First-principles data

densified amorphous SiO2, one NH3 molecule, at one cell's bottleneck, in a ring of 10 Si and 10 O atoms, centred 1.52 Å from the nearest atom of the undisturbed glass, closest contact H to O 1.79 Å
functional: r²SCAN+rVV10
remark: the glass is a bond-switching model; one of the path's saddles is unconfirmed, so the barrier may be too low; a lower path may be missing
hopping distance for the barrier crossing: 3.5 Å
greatest start-to-end displacement of an atom of the glass matrix in the activated hop: 0.5 Å
Em of that single hop from its higher-energy site (coarser settings): 0.67 eV
barrier height of that single hop above the lower of its two minima, at coarser numerical settings: 1.25 eV